1. orthorhombic sulphur (Cmcm), under 6 GPa pressure: rVV10 lowest ω_opt(Γ) (< 0 if imaginary) 97.83 cm-1
2. monoclinic ScGe2SbSe4S (Cm): r2SCAN+rVV10 calculated electronic band gap 0.71 eV